First-principles data

* Fe1 Sb2 Tm6 (#189): r2SCAN+rVV10 N_5d(E_F) of Tm in states/(eV·Tm atom) 0.71, N_3d(E_F) of Fe in states/(eV·Fe atom) 0.25, N_5s(E_F) of Sb in states/(eV·Sb atom) 0.012, N_5p(E_F) of Sb in states/(eV·Sb atom) 0.11